Simulation summary

At the scalar-relativistic ωB97M-V level, the As + Tl system (two neutral atoms in free space) (lowest electronic state found, head-on collision, vs. center-of-mass energy) (remark: not checked against measurements; lacks spin-orbit coupling, which matters here) shows a distance of closest approach (at 1 eV) of 2.033 Å, a distance of closest approach (at 3 eV) of 1.897 Å, a distance of closest approach (at 10 eV) of 1.675 Å, a distance of closest approach (at 30 eV) of 1.441 Å and a distance of closest approach (at 100 eV) of 1.172 Å.
According to scalar-relativistic LDA, the S + Au system (two neutral atoms in free space) (lowest electronic state found, head-on collision, vs. center-of-mass energy) (remark: not checked against measurements) has a distance of closest approach (at 1000 eV) of 0.597 Å and a distance of closest approach (at 3000 eV) of 0.4199 Å.
At the scalar-relativistic LDA level, the He + Sr system (two neutral atoms in free space) (lowest electronic state found, head-on collision, vs. center-of-mass energy) (remark: not checked against measurements) shows a distance of closest approach (at 1 eV) of 1.919 Å, a distance of closest approach (at 3 eV) of 1.581 Å, a distance of closest approach (at 10 eV) of 1.248 Å, a distance of closest approach (at 30 eV) of 0.941 Å, a distance of closest approach (at 100 eV) of 0.645 Å and a distance of closest approach (at 300 eV) of 0.435 Å.
According to scalar-relativistic Hartree-Fock, an isolated Ge⁰–Ge⁰ atom pair (lowest electronic state found, head-on collision, vs. center-of-mass energy) (remark: not checked against measurements) has a distance of closest approach (at 1000 eV) of 0.582 Å and a distance of closest approach (at 3000 eV) of 0.4048 Å.
At the scalar-relativistic ωB97M-V level, the Zn + Re system (two neutral atoms in free space) (lowest electronic state found, head-on collision, vs. center-of-mass energy) (remark: not checked against measurements; lacks spin-orbit coupling, which matters here) shows a distance of closest approach (at 1 eV) of 2.259 Å, a distance of closest approach (at 3 eV) of 1.994 Å, a distance of closest approach (at 10 eV) of 1.668 Å, a distance of closest approach (at 30 eV) of 1.392 Å and a distance of closest approach (at 100 eV) of 1.108 Å.
At the scalar-relativistic r²SCAN level, the B + W system (two neutral atoms in free space) (lowest electronic state found, head-on collision, vs. center-of-mass energy) (remark: not checked against measurements) shows a distance of closest approach (at 1000 eV) of 0.4152 Å and a distance of closest approach (at 3000 eV) of 0.271 Å.
According to scalar-relativistic r²SCAN, an isolated pair of neutral Si and Ir atoms (lowest electronic state found, head-on collision, by centre-of-mass energy) (remark: not checked against measurements; lacks spin-orbit coupling, which matters here) has a distance of closest approach (at 1 eV) of 1.611 Å, a distance of closest approach (at 3 eV) of 1.561 Å, a distance of closest approach (at 10 eV) of 1.442 Å, a distance of closest approach (at 30 eV) of 1.266 Å, a distance of closest approach (at 100 eV) of 1.031 Å and a distance of closest approach (at 300 eV) of 0.803 Å.
According to scalar-relativistic PBE0, the Cr + Rb system (two neutral atoms in free space) (lowest electronic state found, head-on collision, vs. center-of-mass energy) (remark: not checked against measurements) has a distance of closest approach (at 1 eV) of 2.277 Å, a distance of closest approach (at 3 eV) of 1.977 Å, a distance of closest approach (at 10 eV) of 1.638 Å, a distance of closest approach (at 30 eV) of 1.346 Å, a distance of closest approach (at 100 eV) of 1.049 Å and a distance of closest approach (at 300 eV) of 0.808 Å.